Calculations on PbSrSSe (R3m) with WC yield a hole mass (harmonic mean over directions) of 0.346 m_e.

With EAM (force field), we obtain for Cu$_{3}$Ag$_{2}$Ni (P2/m) a lowest optical phonon at the zone centre (negative if imaginary) of 43.40 cm⁻¹.

With DFT (PBEsol), we obtain for In$_{2}$ScYN$_{4}$ (P4mm) a lowest optical phonon at the zone centre (negative if imaginary) of 84.99 cm⁻¹.

With PET-MAD-S 1.6 (machine-learned potential), we obtain for LaAgO$_{2}$ (R-3m) a volume of 19 Å³/atom.

With BLYP, we obtain for BiPbPtO$_{6}$ (P312) (remark: without LO-TO splitting) a highest zone-center phonon frequency of 526 cm-1.

Calculations on LiAlSe2 (I-42d) with DFT (r2SCAN) yield a volume of 23 Å³/atom.

With MACE-MPA-0 (machine-learned potential), we obtain for CdPbSrO$_{2}$ICl (Cm) a volume of 26 Å³/atom.

Calculations on B$_{2}$Al$_{3}$N$_{3}$P$_{2}$ (R3m) with DFT (PBEsol) yield a formation energy of -0.5 eV/atom.